First-principles data

Cs3AgBr4 in Pm-3m, No. 221 by PET-OMAD-S (machine-learned potential) (remark: doubtful: the cell and its end members may not have kept one structure) → mixing enthalpy with respect to Fm-3m AgBr and Fm-3m CsBr 176.8 meV per atom
CsAg3Br4 in Pm-3m by PBEsol (remark: doubtful: the cell and its end members may not have kept one structure) → mixing enthalpy with respect to Fm-3m AgBr and Fm-3m CsBr 267.4 meV per atom